formula; space group; functional; remark; result
rhombohedral Pt₃Ca₂Si; #166; DFT (r2SCAN); -; "elastic stiffness constant C11 240 GPa; elastic stiffness constant C12 80.8 GPa; elastic stiffness constant C13 86.2 GPa; elastic stiffness constant C33 236 GPa; elastic stiffness constant C44 33.8 GPa; elastic stiffness constant C14 0.9 GPa"
monoclinic MoOCl₂; #8; hybrid DFT (HSE06); -; largest sphere-integrated Mo moment magnitude 1.03 μB
Sc4NTe3; Cmmm; DFT (r2SCAN); -; total ms (with SOC) 0.48 μB per formula unit
tetragonal UPoO; #129; r2SCAN+rVV10; One compound that might be among its lowest competing phases, U11Po20 (structure by analogy, space group P4, with 31 atoms in its primitive cell), went uncalculated, so the energy above the hull may be too low; E_hull 0.0 meV per atom